HSE06 gives a neutral vacancy on the O sublattice (site 1 of 7) in monoclinic Mg3CdZn3O7 (space group Cm, No. 8) (28-atom cell) a theoretical widest band gap in the vicinity of the Fermi level of 2.529 eV and a theoretical E_gap (HOMO-LUMO) of 2.529 eV.
rev-vdW-DF2 gives monoclinic CaMg2Cu2 (space group C2/m, No. 12) (remark: doubtful: it includes the strain energy of another functional's geometry) a heat of formation of -0.1 eV per atom.
r2SCAN predicts that the (010) surface of Sn5Se6 (space group C2/m) (6.1 Å film) has a theoretical electronic band gap of 0.0 eV.
HSE06 gives monoclinic AuGaS2 (space group Cc, No. 9) a heat of formation of -0.5 eV per atom.
rev-vdW-DF2 predicts that TaSn2Pt2Se10 (space group P-3m1) has an electronic density of states near the Fermi level (within about 0.4 eV) of 0.235 states/eV per atom.
r2SCAN predicts that Si substituting for Sn in L12 Pd3Sn (space group Pm-3m) (1 in 8) has an energy of substitution of 0.6 eV.
PBEsol gives monoclinic MgLu2TiO6(0 1 0) (space group P21/c, No. 14) (11.1 Å film) an ionisation energy of 6.1 eV.
r2SCAN gives neutral antisite Ni on the Co sublattice in orthorhombic Fe2CoNi5 (space group Pbam, No. 55) (32-atom cell) an average outward displacement of the defect's nearest neighbors of -0.001 angstrom and a largest displacement of a host atom of 0.022 angstrom.